r2SCAN on r2SCAN+rVV10 geometries predicts that a free-standing (111) film of 6 cation layers cut from monoclinic (P21/c) ZrO2 (bare, doped with 1 La for Zr and 1 interstitial H per 49 Å² cell, dopants in the middle layers) (remark: not checked against measurements) has a doping reaction energy (reactants: H₂O and hexagonal La₂O₃, by-product: monoclinic ZrO₂) of 0.765 eV per La and a vacuum-level step change abs(ΔE_vac(doped) − ΔE_vac(undoped)) of 0.04 eV.